Ru2SeS3 in P2_1, no. 4 / r2SCAN / maximum longitudinal piezoelectric coefficient e33* 0.10 C/m² / longitudinal d_max 0.3 pC/N / maximum shear piezoelectric coefficient d 0.6 pC/N / absolute value of the hydrostatic piezoelectric charge coefficient 0.2 pC/N / maximum longitudinal piezoelectric voltage coefficient 1.5 mV m/N / largest squared thickness coupling factor 0.0 %
ZnGeS3O12 in R3c, no. 161 / r2SCAN / maximum longitudinal piezoelectric coefficient e33* 0.19 C/m² / longitudinal d_max 3.3 pC/N / maximum shear piezoelectric coefficient d 6.3 pC/N / absolute value of the hydrostatic piezoelectric charge coefficient 0.0 pC/N / maximum longitudinal piezoelectric voltage coefficient 53.8 mV m/N / largest squared thickness coupling factor 0.6 %
indium nitrate in Cc, no. 9 / r2SCAN / maximum longitudinal piezoelectric coefficient e33* 0.61 C/m² / longitudinal d_max 21.9 pC/N / maximum longitudinal piezoelectric voltage coefficient 364 mV m/N / largest squared thickness coupling factor 19.7 % / max. thickness-shear k² 13.6 % / highest transverse thin-film piezoelectric coefficient e31,f 0.22 C/m²
AgMg2AlS4 in I-42m / r2SCAN / maximum longitudinal piezoelectric coefficient e33* 0.32 C/m² / longitudinal d_max 5.2 pC/N / maximum shear piezoelectric coefficient d 9.8 pC/N / absolute value of the hydrostatic piezoelectric charge coefficient 0.0 pC/N / maximum longitudinal piezoelectric voltage coefficient 81.6 mV m/N / largest squared thickness coupling factor 1.5 %
SrCaCrNbO6 in Pc / r2SCAN+U and HSE06 / maximum longitudinal piezoelectric coefficient e33* 0.42 C/m² / longitudinal d_max 2.1 pC/N / maximum shear piezoelectric coefficient d 2.9 pC/N / absolute value of the hydrostatic piezoelectric charge coefficient 0.3 pC/N / maximum longitudinal piezoelectric voltage coefficient 10.5 mV m/N / largest squared thickness coupling factor 0.3 %
RbVO2(SO4)·3H2O in P2_1, no. 4 / r2SCAN / maximum longitudinal piezoelectric coefficient e33* 0.27 C/m² / longitudinal d_max 6.4 pC/N / maximum shear piezoelectric coefficient d 11.8 pC/N / absolute value of the hydrostatic piezoelectric charge coefficient 5.8 pC/N / maximum longitudinal piezoelectric voltage coefficient 122 mV m/N / largest squared thickness coupling factor 2.8 %
AlInCu2Se3S in P1, no. 1 / r2SCAN / maximum longitudinal piezoelectric coefficient e33* 0.20 C/m² / longitudinal d_max 2.3 pC/N / maximum shear piezoelectric coefficient d 4.2 pC/N / absolute value of the hydrostatic piezoelectric charge coefficient 0.7 pC/N / maximum longitudinal piezoelectric voltage coefficient 24.8 mV m/N / largest squared thickness coupling factor 0.3 %
GeF2 in P212121 / r2SCAN+rVV10 and r2SCAN / maximum longitudinal piezoelectric coefficient e33* 0.39 C/m² / longitudinal d_max 13.8 pC/N / maximum shear piezoelectric coefficient d 32.6 pC/N / absolute value of the hydrostatic piezoelectric charge coefficient 0.0 pC/N / maximum longitudinal piezoelectric voltage coefficient 84.4 mV m/N / largest squared thickness coupling factor 2.9 %
AuInSe2 (gold indium selenide) in I-42m, no. 121 / r2SCAN+rVV10 and r2SCAN / maximum longitudinal piezoelectric coefficient e33* 0.02 C/m² / absolute value of the hydrostatic piezoelectric charge coefficient 0.0 pC/N / largest squared thickness coupling factor 0.0 % / max. thickness-shear k² 0.1 % / highest transverse thin-film piezoelectric coefficient e31,f 0.04 C/m² / (e31,f²/ε)_max 0.03 GPa
Rb2Sr2(CO3)3 in I213 / r2SCAN / maximum longitudinal piezoelectric coefficient e33* 0.04 C/m² / absolute value of the hydrostatic piezoelectric charge coefficient 0.0 pC/N / largest squared thickness coupling factor 0.0 % / max. thickness-shear k² 0.1 % / highest transverse thin-film piezoelectric coefficient e31,f 0.06 C/m² / (e31,f²/ε)_max 0.05 GPa
SrWN3 (strontium tungsten nitride) in P1, no. 1 / r2SCAN / maximum longitudinal piezoelectric coefficient e33* 1.79 C/m² / longitudinal d_max 18.6 pC/N / maximum shear piezoelectric coefficient d 29.7 pC/N / absolute value of the hydrostatic piezoelectric charge coefficient 10.3 pC/N / maximum longitudinal piezoelectric voltage coefficient 125 mV m/N / largest squared thickness coupling factor 14.9 %
CaSb2F12 in C2, no. 5 / r2SCAN+rVV10 and r2SCAN / maximum longitudinal piezoelectric coefficient e33* 0.08 C/m² / longitudinal d_max 7.6 pC/N / maximum shear piezoelectric coefficient d 17.0 pC/N / absolute value of the hydrostatic piezoelectric charge coefficient 0.2 pC/N / maximum longitudinal piezoelectric voltage coefficient 192 mV m/N / largest squared thickness coupling factor 0.6 %
barium vanadium sulfide in Cc, no. 9 / r2SCAN and HSE06 / maximum longitudinal piezoelectric coefficient e33* 0.51 C/m² / longitudinal d_max 15.5 pC/N / maximum shear piezoelectric coefficient d 21.2 pC/N / absolute value of the hydrostatic piezoelectric charge coefficient 8.7 pC/N / maximum longitudinal piezoelectric voltage coefficient 109 mV m/N / largest squared thickness coupling factor 3.8 %
BeCu2SiSe4 in I-42m, no. 121 / r2SCAN / maximum longitudinal piezoelectric coefficient e33* 0.14 C/m² / longitudinal d_max 1.4 pC/N / maximum shear piezoelectric coefficient d 3.3 pC/N / absolute value of the hydrostatic piezoelectric charge coefficient 0.0 pC/N / maximum longitudinal piezoelectric voltage coefficient 16.5 mV m/N / largest squared thickness coupling factor 0.2 %
SrGa4O7 (strontium gallium oxide) in Pmn2_1, no. 31 / r2SCAN / maximum longitudinal piezoelectric coefficient e33* 2.05 C/m² / longitudinal d_max 30.8 pC/N / maximum shear piezoelectric coefficient d 24.5 pC/N / absolute value of the hydrostatic piezoelectric charge coefficient 24.7 pC/N / maximum longitudinal piezoelectric voltage coefficient 184 mV m/N / largest squared thickness coupling factor 36.4 %
half-Heusler HfRhAs in F-43m / r2SCAN / maximum longitudinal piezoelectric coefficient e33* 0.32 C/m² / longitudinal d_max 2.1 pC/N / maximum shear piezoelectric coefficient d 3.6 pC/N / absolute value of the hydrostatic piezoelectric charge coefficient 0.0 pC/N / maximum longitudinal piezoelectric voltage coefficient 11.2 mV m/N / largest squared thickness coupling factor 0.2 %